At the GGA-PBEsol level, CoNiSi2 (cobalt nickel silicide) in Pmc21 shows a volume of 12 Å³ per atom.

According to GGA-PBE, SnSi2CGe2 in Imm2 (under uniaxial strain of +2.4% in the [010] direction) has a volume of 20 Å³ per atom.

At the MACE-MPA-0 (machine-learned potential) level, MgZn2S2Te in Imm2 shows a volume of 24 Å³ per atom.

According to PBE+U, Li4RuMnO6 (lithium ruthenium manganese oxide) in C2 has a volume of 9 Å³ per atom.